Computed values

- rhombohedral chromium gold fluoride CrAuF6 (space group R-3, rhombohedral), Mn_Cr center, 1 out of 4: r2SCAN lattice constant a 5.002 Å, unit cell dimension c 14.00 Å, mean dopant–neighbour distance over the 6 closest atoms 1.819 Å, ΔV_atom/V_atom 1.059 %
- hexagonal Hf4C2AsSe(11-20) surface (space group P-6m2, hexagonal), 8.5 Å thick: rVV10 electron work function 4.02 eV